Cl at the coincidence interface of Cu(111) with N-terminated TiN(111) (one solute atom per 0.66 nm², matched at 4:3 surface cells, rotated by 30°, TiN strained by -2.4% and -2.4%) was studied in RPBE (remark: not checked against measurements; an idealized interface, with no sites tried inside the TiN), where its segregation energy from a substitutional site in bulk Cu (negative if bound) (most stable site) equals -0.53 eV.

A P–O defect pair (P_Si–O_i) in 4H-SiC (4H, q = +1, Si site (4 × C at 1.88–1.89 Å) + C site (4 × Si at 1.88–1.90 Å)) was studied in r²SCAN, where its Bader charge of Si (one atom 3.5 Å from the defect's centre) equals 2.72 e, its Bader charge of C (one atom 3.6 Å from the defect's centre) equals -2.75 e, its Bader charge of C (one atom 3.7 Å from the defect's centre) equals -2.69 e, its Bader charge of Si (one atom 3.9 Å from the defect's centre) equals 2.73 e and its Bader charge of Si (one atom 4.2 Å from the defect's centre) equals 2.72 e.

An O atom (bonded to 2 In, 1 Ga and 1 Zn; 2.83 Å from the defect) at an O vacancy holding one H (charge +1; as H on metal; the missing O was bonded to 1 In and 2 Ga; nearest metals Ga at 1.5 Å, Ga at 2.0 Å, In at 2.5 Å, In at 3.2 Å and Ga at 3.6 Å) in amorphous InGaZnO4 (cooled at 3 K/ps) was studied in r²SCAN (remark: such values missed their lab check; a learned potential made the glass; includes a lasting rearrangement of the glass; the sign means little, as η is near 1), where its quadrupole coupling C_Q of ¹⁷O equals 2.34 MHz and its field-gradient asymmetry η equals 0.91.

Within r2SCAN+rVV10//rev-vdW-DF2, MoO2Br adsorbed on Mo(110) already carrying 10.7 O adatoms per square nanometre (lateral cell area: 1.12 nm²) (remark: the same calculation in rev-vdW-DF2 missed its lab check on clean surfaces; the layer rearranges into a higher form than its reference, and a lower one may exist; an adsorbed state may be short-lived; the layer has a lower arrangement that the search missed) is found to have a change in adsorption energy from the clean surface (positive if weaker) of 1.77 eV.

diffusion of the interstitial H in bulk Al3Sc was studied in r²SCAN (remark: this method missed its lab check), where its migration barrier equals 0.16 eV.

Within PBEsol on HSE06 geometries, a Sn–F defect pair (Sn_Si–F_i) in c-Si (q = 0, S = 1/2, approximate Cs symmetry) (remark: this charge is never the stable one; probably depends on the cell's size) is found to have a net spin on all the F atoms of 0.02 electrons, a net spin on all the Si atoms of 0.87 electrons and a net spin on all the Sn atoms of 0.12 electrons.

An O atom (bonded to 1 In, 1 Ga and 2 Zn; to 1 In, 1 Ga and 1 Zn without the defect; 3.92 Å from the defect) at an O vacancy (charge 0; the missing O was bonded to 4 In; nearest metals In at 1.7 Å, In at 1.9 Å, In at 2.1 Å, In at 2.6 Å and Zn at 3.2 Å) in a-In–Ga–Zn–O with cation ratio In:Ga:Zn = 5:1:3 was studied in r²SCAN (remark: such values missed their lab check; a learned potential made the glass; it may ionize in a larger cell; the sign means little, as η is near 1), where its quadrupole coupling C_Q of ¹⁷O equals -3.34 MHz and its field-gradient asymmetry η equals 0.91.

An O atom (bonded to 3 Ga; 3.73 Å from the defect) at interstitial H (charge -1; as a hydroxyl; nearest metals Ga at 2.4 Å, Ga at 2.5 Å, In at 2.7 Å, In at 2.7 Å and Ga at 2.7 Å) in indium gallium oxide (amorphous, 1 In per 1 Ga) was studied in r²SCAN (remark: not checked against measurements; a learned potential made the glass; metals trap two of the electrons, and in HSE06 such forms are almost never as stable as charge +1; includes a lasting rearrangement of the glass; without the cell's charged background, about 0.2 eV higher per unit of positive charge; with the core hole its sign may differ), where its initial-state O 1s binding-energy shift (relative to its element's mean in the defect-free film) equals 0.47 eV and its initial-state O 1s binding-energy shift (relative to the same atom without the defect) equals 0.32 eV.

Within r2SCAN+rVV10, a Cl atom (bonded to 3 Ru of the surface) of reacted ClF3 (split into Cl (on Ru) and 3 × F (on Ru)) on Ru(0001), with a quarter layer of O in hcp hollows (2×2) (coverage 0.99 per nm²) (remark: other products may be lower) is found to have a bond length Cl-Ru (to the surface) of 2.44 Å and a height above the adsorbate-free surface's top heavy atom of 0.8 Å.

Within transition-state theory with Eckart tunneling on PBE0-D3(BJ)//ωB97X-D3(BJ), the protolytic elimination of HBr from TiBr4 + HI to form TiBr3I in the gas phase (remark: the same calculation in ωB97M-V missed its lab check on rates) is found to have a log10 of the rate constant in cm³ molecule⁻¹ s⁻¹ (100 °C, high-pressure limit) of -19.4, a log10 of the rate constant in cm³ molecule⁻¹ s⁻¹ (200 °C, high-pressure limit) of -17.8, a log10 of the rate constant in cm³ molecule⁻¹ s⁻¹ (300 °C, high-pressure limit) of -16.8 and a log10 of the rate constant in cm³ molecule⁻¹ s⁻¹ (400 °C, high-pressure limit) of -16.0.

Sc4Ru7Ge6 (Im-3m) (r2SCAN structure) was studied in r²SCAN, where its product ρλ of resistivity and mean free path (constant mean free path) equals 24.4 ×10⁻¹⁶ Ω m².

An O atom (bonded to 1 In and 3 Zn; 3.81 Å from the defect) at an O vacancy holding two H (charge +2; as one H on metal and a hydroxyl; the missing O was bonded to 1 In, 1 Ga and 2 Zn; nearest metals Ga at 1.9 Å, Zn at 2.0 Å, Zn at 2.2 Å, In at 3.1 Å and Ga at 3.5 Å) in a-In–Ga–Zn–O with cation ratio In:Ga:Zn = 1:3:6 was studied in r²SCAN (remark: not checked against measurements; a learned potential made the glass; without the cell's charged background, about 0.2 eV higher per unit of positive charge; with the core hole its sign may differ), where its initial-state O 1s binding-energy shift (relative to its element's mean in the defect-free film) equals -0.25 eV and its initial-state O 1s binding-energy shift (relative to the same atom without the defect) equals 0.05 eV.

PF* → F* + P* on the Si-terminated (011) facet of RhSi (MnP structure type, axes b < a < c) was studied in harmonic transition-state theory on optB88-vdW//rev-vdW-DF2 (remark: the same calculation in rev-vdW-DF2 missed its lab check on barriers), where its log10 of the forward rate constant in s⁻¹ (200 °C) equals 8.8, its log10 of the forward rate constant in s⁻¹ (300 °C) equals 9.4, its log10 of the forward rate constant in s⁻¹ (400 °C) equals 9.9 and its log10 of the backward rate constant in s⁻¹ (300 °C, per site at unit coverages) equals -0.7.

A surface O atom (bonded to Si, and to Hf of the adsorbate; 0.2 Å below the adsorbate-free surface's top heavy atom) beside the adsorbed product of the step O-Hf(C5H5)(NMe2)2* + H → O-Hf(C5H5)(NMe2)(NMeCH2)* + H2 (earlier: HfCp(NMe2)3 binds at O-H and loses NMe2 as HNMe2) on OH-terminated α-cristobalite SiO2(101) bearing 4.9 single Si–OH groups per square nanometer (adsorbate coverage of 0.61 per nm²) was studied in HSE06 ΔSCF on r2SCAN+rVV10 geometries (remark: its lab check passed, but had no case like this; the product may have lower forms), where its core-level O 1s binding energy (from the vacuum level of the adsorbate-free surface, calibrated to one measured line) equals 536.51 eV and its core-level O 1s binding-energy shift (relative to the substrate's own line) equals -1.44 eV.

the second transition state in the aqueous cleavage of the Si-C bond of SiF3-CH(SiH3)2 (a cluster model of SiC or SiCO) by OH⁻ (3 further explicit waters, etchant at 1 mol/L, associative path; at this point: Si-C breaks) was studied in B3LYP-D4/C-PCM, where its Si-C distance (bond to the leaving group) equals 3.015 Å and its magnitude of the imaginary frequency equals 163 cm-1.

A C atom (in CH3S; bonded to 3 H and S; one of 2 alike) of reacted Me2S2 (split into 2 × CH3S (on Cu)) on bare (111)-oriented copper surface (adsorbate coverage of 1.14 per nm²) was studied in PBEsol ΔSCF on r2SCAN+rVV10 geometries (remark: its lab check passed, but had no case like this; other products may be lower), where its core-level C 1s binding energy (from the Fermi level, calibrated to one measured line) equals 284.46 eV.

a free-standing (210) film of 12 cation layers cut from antipolar orthorhombic (Pbca) Hf0.5Zr0.5O2 (indexed on a 10.0 × 5.2 × 5.1 Å cell, Hf and Zr in alternate planes, bare) was studied in LDA on r2SCAN+rVV10 geometries (remark: not checked against measurements), where its surface energy (mean of both faces) equals 1.78 J/m², its energy relative to the bulk monoclinic (P21/c) phase equals 367.2 meV per cation, its energy of the crystal that it was cut from relative to the bulk monoclinic (P21/c) phase equals 27.2 meV per cation and its magnitude of the difference between its faces' vacuum levels equals 0.16 eV.

Within r2SCAN+rVV10//rev-vdW-DF2, the reaction TiI4* + SiCl3* → TiI3* + SiCl3I* on Si-terminated C54-TiSi2(111) (remark: the same calculation in rev-vdW-DF2 missed its lab check; close to its periodic image, so may depend on the cell's size; only an estimate, as no saddle converged; further bonds break past the saddle) is found to have an activation barrier from the separately adsorbed reactants of 0.64 eV.

Within transition-state theory on ωB97M-V//r2SCAN+rVV10, tris(dimethylamino)(methyl)silane adsorbed on amorphous Al2O3 surface bearing 7.2 OH groups per nm² (surface cell area 1.11 nm², p = 10 Pa) (remark: not checked against measurements; one patch of a glass that a learned potential made; the slab has a lower form) is found to have a log10 of the equilibrium fractional coverage by the intact molecule, ignoring reactions (250 °C) of -6.2.

gaseous H2 (name: hydrogen) was studied in r2SCAN-D4//ωB97X-D3(BJ) (remark: this method's mean absolute error is over its lab check's limit), where its vertical ionization energy equals 16.32 eV.

Within DFT-LDA, rock-salt Al0.67Sc0.33N co-doped with 8.33 at.% Mg and 8.33 at.% Ti (cation basis) (no applied stress, one SQS realization with cell contents Al24Sc16Ti4Mg4N48) (remark: the same calculation in HSE06 missed its lab check) is found to have a calculated band gap (counting any defect levels) of 0.50 eV.

Within RPBE, Heusler MgNi2In (Fm-3m) (remark: not checked against measurements) is found to have a Fermi surface area summed over both spins of 38.8 Å⁻², a mean Fermi velocity of 6.32 ×10⁵ m/s and a density of states at the Fermi level of 0.610 states/(eV atom).

the reaction Rh(CH2CHCH2)* + H* → Rh* + CH3CHCH2* on Rh(111) was studied in harmonic transition-state theory on RPBE//rev-vdW-DF2 (remark: the saddle is only one stage's, and another may be higher; DFT didn't follow the whole path), where its log10 of the forward rate constant in s⁻¹ (200 °C, per site at unit coverages) equals 1.0, its log10 of the forward rate constant in s⁻¹ (300 °C, per site at unit coverages) equals 3.0, its log10 of the forward rate constant in s⁻¹ (400 °C, per site at unit coverages) equals 4.4 and its log10 of the backward rate constant in s⁻¹ (300 °C, per site at unit coverages) equals 10.3.

Within r2SCAN+rVV10, polar orthorhombic (space group No. 29) ZrO2 co-substituted with Gd (6.25% of cation sites) and Ge (3.12% of cation sites) plus compensating O-site vacancies (1.56% of O sites) (mechanically free, single Zr29Gd2GeO63 SQS, monodomain, long axis as 1, polarization as 3, sign of P taken from the fluorite reference) (remark: not checked against measurements; functionals disagree widely) is found to have a piezoelectric constant e33 of -1.19 C/m².

Substitutional Na on the Al site (Na_Al) in ordered In0.75Al0.25As (P-43m) (ordered alloy) was studied in DD-RSH-CAM, where its distance from the Na atom to its nearest neighbour, As (charge 0) equals 2.78 Å, its displacement of the Na atom from the lattice site (charge 0) equals 0.57 Å, its distance from the Na atom to its nearest neighbour, As (charge -1) equals 2.72 Å, its displacement of the Na atom from the lattice site (charge -1) equals 0.53 Å, its distance from the Na atom to its nearest neighbour, As (charge -2) equals 2.66 Å and its displacement of the Na atom from the lattice site (charge -2) equals 0.03 Å.

a threefold-coordinated Si with a dangling bond and three Si neighbours near the interface of SiO2 with Si0.75Ge0.25(001) pseudomorphically strained to Si (0.8 Å into the Si0.75Ge0.25 from interface 2, total charge 0, reaction: Si-H → H in one of that atom's back bonds) was studied in r²SCAN (remark: one path at one site in one model; the same calculation in HSE06 missed its lab check), where its forward barrier equals 1.68 eV, its reverse barrier equals 0.27 eV and its reaction energy (final less initial state) equals 1.41 eV.

Within RPBE on r2SCAN geometries, substitutional aluminum on an ruthenium site in a-Ru50Ta50 (mean of the per-site values) (remark: the same calculation in r2SCAN missed its lab check; a learned potential made the glass; only 1 site gave a value; sites were chosen for an easy hop of the host's atom) is found to have an activation energy of the vacancy hop relative to Ru's own (barrier difference less binding) of -0.17 eV.

Within ωB97M-V without VV10//ωB97X-D3(BJ), gaseous Ga(NCO)2 (name: bis(isocyanato)gallium) is found to have a dipole moment of 1.88 D.

Na2Li5Sn4 (R-3m) (r2SCAN-relaxed structure) was studied in LAK, where its ballistic conductance per area (across the (0001) plane) equals 0.0456 ×10¹⁵ S/m², its ballistic conductance per area (across the (10-10) plane) equals 0.255 ×10¹⁵ S/m², its ballistic conductance per area (across the (11-20) plane) equals 0.257 ×10¹⁵ S/m² and its ballistic conductance per area (across the (10-11) plane) equals 0.255 ×10¹⁵ S/m².

the gas-phase reaction SiMe3(NEt2) + NH3 → SiMe3(NH2) + HNEt2 was studied in ωB97M(2)//PBE0-D3(BJ) (remark: not checked against measurements), where its reaction enthalpy at 298 K equals -2.8 kJ/mol.

layered hexagonal (held flat) AlN with Gd on 8.33% of the cation sites (clamped to the wurtzite phase's (0001) plane at -3% biaxial strain, one quasi-random Al44Gd4N48 cell) was studied in r2SCAN+rVV10 (remark: not checked against measurements), where its lattice constant a equals 3.074 Å and its lattice constant c equals 5.351 Å.

Within a collision-limit estimate on ωB97M(2)//PBE0-D3(BJ), the gas-phase reaction GeH3(SH) → GeH3 + SH (remark: not checked against measurements) is found to have a log10 of an upper bound on the high-pressure rate constant in s⁻¹ (200 °C) of -19.0, a log10 of an upper bound on the high-pressure rate constant in s⁻¹ (300 °C) of -12.7 and a log10 of an upper bound on the high-pressure rate constant in s⁻¹ (400 °C) of -8.3.